Relaxed structures from a DFT study of these cases:
- an S vacancy with added NH near the interface of amorphous HfO2 on monolayer WS2
- an S vacancy near the interface of amorphous HfO2 on monolayer WS2

They can include metastable forms and reference structures, such as a clean host or a free molecule. Learned potentials proposed many of the starting structures, and made any amorphous part.

A periodic cell (H8Hf46O96S32W16), relaxed in r2SCAN+rVV10:
198
Lattice="12.6808 0 0 0 10.9819 0 0 0 19.6542" pbc="T T T"
S 2.124 1.387 1.521
S 5.273 1.392 1.525
S 8.442 1.388 1.493
S 11.64 1.392 1.518
S 0.549 4.12 1.509
S 3.698 4.128 1.544
S 6.856 4.129 1.506
S 10.052 4.115 1.5
S 2.131 6.873 1.504
S 5.266 6.892 1.538
S 8.444 6.876 1.484
S 11.638 6.862 1.47
S 0.556 9.632 1.476
S 3.715 9.637 1.514
S 6.86 9.634 1.528
S 10.048 9.645 1.498
W 10.039 5.962 3.038
W 11.649 8.7 3.025
W 0.539 0.46 3.072
W 3.697 0.474 3.096
W 6.867 0.478 3.083
W 10.034 0.482 3.058
W 2.117 3.21 3.101
W 5.288 3.217 3.095
W 8.454 3.22 3.056
W 11.636 3.224 3.078
W 0.54 5.96 3.058
W 3.702 5.963 3.096
W 6.871 5.965 3.067
W 2.125 8.705 3.06
W 5.287 8.715 3.093
W 8.453 8.704 3.053
S 2.095 1.369 4.65
S 8.454 1.398 4.633
S 11.61 1.379 4.631
S 6.886 4.141 4.635
S 10.037 4.145 4.622
S 0.529 4.15 4.644
S 2.112 6.881 4.64
S 5.3 6.878 4.65
S 8.466 6.88 4.615
S 11.616 6.876 4.59
S 0.537 9.597 4.604
S 6.888 9.623 4.649
S 10.058 9.598 4.574
S 5.287 1.387 4.66
S 3.71 4.134 4.668
S 3.694 9.616 4.651
H 9.767 10.104 6.693
H 11.982 7.437 7.01
O 3.236 2.042 7.23
H 9.761 3.412 7.164
O 0.122 2.578 7.337
O 12.636 10.659 7.272
H 7.037 5.43 7.427
O 0.189 7.514 7.38
O 9.887 10.789 7.36
Hf 11.465 1.198 7.558
O 2.336 4.766 7.614
O 7.45 6.303 7.551
O 4.385 6.624 7.627
O 6.072 3.877 7.786
O 5.053 9.792 7.824
O 9.685 2.814 7.928
O 2.651 9.778 7.972
Hf 3.844 0.523 8.326
O 5.914 1.094 8.266
Hf 1.785 2.856 8.345
Hf 4.339 4.731 8.271
O 11.756 4.984 8.352
Hf 0.715 9.289 8.418
O 8.308 8.97 8.484
Hf 0.848 5.821 8.575
Hf 4.001 8.219 8.644
Hf 7.333 2.593 8.664
Hf 6.722 10.205 8.855
O 2.043 7.51 9.068
O 8.242 0.678 9.257
O 1.782 1.114 9.303
Hf 7.944 7.034 9.266
O 9.858 6.432 9.431
O 11.446 8.845 9.42
Hf 9.839 10.056 9.417
O 11.212 0.719 9.454
O 3.727 3.198 9.583
O 8.213 4.413 9.565
Hf 10.347 4.4 9.621
O 6.04 8.082 9.582
O 1.342 4.26 9.913
O 4.447 5.559 10.155
O 3.911 0.184 10.329
O 1.189 9.7 10.371
O 6.69 2.544 10.528
O 0.248 6.545 10.454
O 11.866 3.192 10.588
O 3.803 8.29 10.777
O 6.534 10.57 10.788
O 9.182 8.538 10.86
O 9.3 2.659 11.017
Hf 10.954 7.352 10.953
O 7.247 6.229 11.107
Hf 1.91 0.526 11.199
Hf 1.626 7.93 11.189
Hf 11.053 1.571 11.334
Hf 5.362 6.966 11.314
O 9.619 10.93 11.326
Hf 7.845 1.07 11.436
Hf 3.68 4.002 11.441
O 10.996 5.338 11.392
Hf 7.588 4.168 11.564
Hf 0.26 4.676 11.645
Hf 4.781 10.186 11.867
O 2.261 5.447 11.969
O 2.535 2.309 12.097
O 12.382 8.264 12.141
O 0.107 0.764 12.215
O 5.624 4.271 12.28
O 5.988 8.603 12.496
O 2.82 10.248 12.503
Hf 9.007 9.3 12.774
O 7.602 2.445 13.049
O 8.943 4.687 13.043
O 10.027 7.397 13.001
O 2.259 7.893 13.048
O 5.287 0.632 13.06
O 4.507 6.561 13.158
O 7.884 10.883 13.194
O 10.554 1.703 13.314
O 0.373 3.584 13.378
O 10.702 9.835 13.537
O 3.535 4.033 13.685
O 0.262 6.157 13.657
Hf 2.544 6.08 14.001
Hf 11.81 7.945 14.075
Hf 11.928 0.367 14.156
Hf 2.082 2.603 14.151
O 6.776 5.963 14.204
Hf 9.286 3.028 14.294
Hf 5.785 7.761 14.348
Hf 8.809 6.294 14.404
O 7.943 8.326 14.409
Hf 2.362 9.46 14.396
Hf 6.649 0.899 14.461
Hf 5.393 4.478 14.45
O 0.322 9.591 14.573
O 2.469 0.553 14.68
O 4.317 9.111 14.85
O 5.543 2.517 15.143
O 10.749 6.177 15.145
Hf 12.319 4.788 15.18
O 1.696 4.572 15.333
O 0.516 1.772 15.363
O 2.135 7.541 15.393
O 10.938 3.28 15.476
O 8.566 4.538 15.524
O 4.193 5.829 15.489
O 8.276 1.801 15.55
O 6.467 10.307 15.682
O 10.933 0.55 15.83
O 10.668 8.722 15.894
O 3.024 2.608 16.121
O 0.06 6.574 16.404
O 6.005 7.806 16.378
O 8.609 6.938 16.488
O 6.047 4.514 16.615
Hf 7.845 8.902 16.602
Hf 2.039 0.734 16.73
O 2.402 9.684 16.658
Hf 4.658 9.523 16.861
Hf 11.976 2.105 17.053
Hf 4.992 2.478 17.11
Hf 10.923 7.12 17.119
O 12.583 4.108 17.172
O 8.833 10.538 17.186
O 4.102 0.545 17.312
Hf 1.985 4 17.303
Hf 7.956 5.082 17.342
Hf 1.584 7.743 17.256
O 0.145 0.137 17.425
Hf 11.012 10.192 17.374
Hf 8.502 1.57 17.519
Hf 4.565 6.003 17.458
O 3.827 7.927 17.819
O 6.557 1.586 17.935
O 2.382 5.939 17.861
O 12.354 8.472 17.949
O 1.304 2.231 18.026
O 4.007 4.015 18.066
O 10.501 1.293 18.213
O 8.585 3.451 18.163
O 9.928 5.67 18.245
O 6.414 9.44 18.158
O 9.698 8.513 18.266
O 6.432 6.112 18.529
H 6.609 10.307 18.547
H 10.303 4.878 18.648
H 6.593 6.932 19.013
H 9.572 8.334 19.203
